First-principles data

1. ordered Ba2HgAs0.5P1.5 (space group #8): HSE06 average volume per atom 31.0 Å³/atom
2. AgCuSb (space group #129), Pb dopant on a Sb site, 1-in-8 replacement: PBEsol average DOS within approximately ±0.4 eV of the Fermi level 0.309 states/eV per atom
3. RhZn (space group #221): r²SCAN average DOS within approximately ±0.2 eV of the Fermi level 0.579 states/eV per atom, mean carrier speed at the Fermi energy 6.074 10⁵ m/s
4. AsSeCl (space group #11), freestanding sheet, 2 layers thick: MGGAC CBM depth below vacuum 4.99 eV
5. Ba2Ag3ZnAl4 (space group #115), neutral Zn-on-Al antisite (site 3 of 3), 30 atoms per supercell: r2SCAN+SOC average DOS within approximately ±0.4 eV of the Fermi level 0.500 states/eV per atom
6. LaAuCuGa2 (space group #129): HSE06 computed energy band gap 0.00 eV
7. (100)-oriented CaCu2Al2 surface (space group #139), 6.2 Å thick layer: LDA (remark: doubtful) average DOS within approximately ±0.2 eV of the Fermi level 0.569 states/eV per atom
8. Mo4S7Te (space group P3m1), neutral S vacancy (site 1 of 7), 36-atom cell: r2SCAN+D3(BJ) mean radial displacement of the defect's first coordination shell (positive outward) 0.003 Å, largest displacement of a host atom 0.095 Å
9. YNi4Ga2Al (space group #166): HSE06 (remark: doubtful: it includes the strain energy of another functional's geometry) formation energy from the elements -0.55 eV atom⁻¹
10. Ti3Ru2Cu (space group P4/mmm), neutral Ti-on-Cu antisite, 24-atom cell, from the pure elements: HSE06 (remark: doubtful: it includes the strain energy of another functional's geometry) formation energy E_f 1.09 eV
11. SrCa2PbTe4 (space group #10), Bi dopant on a Te site (next to 3 Ca, 1 Pb and 2 Sr), 1-in-16 replacement: DD-PBE0 M_tot per cell 0.999 μB
12. (101)-oriented Ru4CuAl5 surface (space group #83), 11.0 Å thick layer: r²SCAN surface energy σ 2.77 J m-2